DFT results

formula	case	functional	remark	result
unsupported 5-cation-layer (111) slab cleaved from ferroelectric o-ZrO₂ (Pca21)	polar axis c, with 4 × (O replaced by NH) on each face per 46 Å² cell	one-shot HSE06 on r²SCAN+rVV10 orbitals and geometries	not checked against measurements; includes the effect of the field from its faces' net charge	excess energy normalised to surface area, averaged over both sides, taking the crystal and free NH₃ and H₂O at 0 K as zero 2.687 J m-2; E − E_ref (ref.: bulk monoclinic P21/c with isolated NH₃ and H₂O at 0 K) 829.7 meV per cation; E_sub per O replaced by NH (referenced to the clean slab, NH₃ consumed, H₂O formed, negative if favored) 1.029 eV
unsupported 3-cation-layer (111) slab cleaved from ferroelectric o-Hf₀.₅Zr₀.₅O₂ (Pca21)	polar axis c, Hf and Zr in alternate planes, in-plane lattice relaxed, with areas as cut, bare	PBEsol on r²SCAN+rVV10 geometries	not checked against measurements; includes the effect of the field from its faces' net charge	surface excess energy per unit area relative to the parent crystal, averaged over both sides 1.213 J m-2; energy difference E − E_m (m: bulk monoclinic P21/c phase) 628.1 meV per cation
unsupported 5-cation-layer (111) slab cleaved from ferroelectric o-HfO₂ (Pca21)	polar axis c, at +3% biaxial strain, bare	PBEsol on r²SCAN+rVV10 geometries	not checked against measurements; includes the effect of the field from its faces' net charge	surface excess energy per unit area, averaged over both sides and referenced to the equally strained crystal 1.444 J m-2; energy difference ΔE relative to the undeformed monoclinic (P21/c) bulk crystal 552.5 meV per cation